r2SCAN predicts that anatase TiO₂ (I41/amd) containing 9.1×10²⁰ cm⁻³ substitutional F on O sites (1.56% site fraction) (periodic array of neutral dopants, at the undoped r2SCAN lattice, site symmetry mm2) (remark: not checked against measurements) has a mean radius R1 of the first coordination shell of F of 2.104 angstrom, a smallest first-neighbour distance around fluorine of 2.053 angstrom, a longest F nearest-neighbor bond length of 2.206 angstrom, a displacement of the F atom from its ideal lattice site of 0.10 angstrom and an avg. NN bond length of the replaced host atom (undoped) of 1.951 angstrom.